Calculated properties

compound  space group  case  method  remark  result
LaPt4CuGa2  C2/m  -  SevenNet-l3i5 (machine-learned potential)  -  K_0 136 GPa
Na2H4InO4I  P4/nmm  -  DD-RSH-CAM  -  computed energy gap 6.22 eV
Rh7Ag  Fm-3m  ε_biax = +2.4% in the (001) plane, all other strains zero  vdW-DF3-opt2  -  computed energy gap 0.00 eV
Ti2Si5C7  R3m  -2.25% biaxial strain in the (0001) plane  DFT-r2SCAN  -  unit-cell parameter a 3.071 Å; unit-cell edge length c 55.09 Å; crystallographic density D_x 3.546 g/cm^3; mean distance to the closest neighbouring atom 1.886 Å; distance from titanium to the closest atom in its first coordination shell 1.957 Å; distance from titanium to the furthest atom in its first coordination sphere 2.084 Å
Ca2ZnWO6  R3  -  MACE-MPA-0 (machine-learned potential)  -  average volume per atom 12.5 Å³/atom
SrMgPd2Cd  I-4m2  -  DFT-HSE06  -  computed energy gap 0.00 eV
LaYFe2CSi2  Cm  -  DFT-r2SCAN  -  density of states within about 0.2 eV of the Fermi energy 0.411 states/eV per atom
Au3Bi  I4/mmm  -  PET-OMat-S (machine-learned potential)  doubtful: the cell is unstable against strain in DFT  second-order elastic constant C11 104.1 GPa; second-order elastic constant C12 111.6 GPa; second-order elastic constant C13 86.02 GPa; second-order elastic constant C33 130.8 GPa; second-order elastic constant C44 2.79 GPa